{"formula": "monoclinic HfO2", "sg": "P2_1/c, monoclinic", "case": "substitutional Al on the Hf site complexed with substitutional W on the Hf site (AlHf–WHf), charge -1, spin 1, about C1 symmetry, nucleus: Hf with 7 O at 2.04 to 2.25 Å, 3.45 Å from the atom with the most spin", "xc": "DD-PBE0 on HSE06 geometries", "net spin within the atom's Voronoi cell [electrons]": 0.006}
{"formula": "α-quartz SiO2(10-10) with a vicinal silanol density of 7.6 nm⁻²", "case": "band of the O-H stretch of OH bonded to Si (one mode per cell) at the reacting site after the step O-H* + HfCl4 → O-HfCl3* + HCl, lateral cell size 1.3 nm²", "xc": "r²SCAN+rVV10", "remark": "the product may have lower forms", "mean bond distance of the stretching bonds [Å]": 0.964, "Cartesian interatomic force constant along the bond [eV/Å²]": 49.2}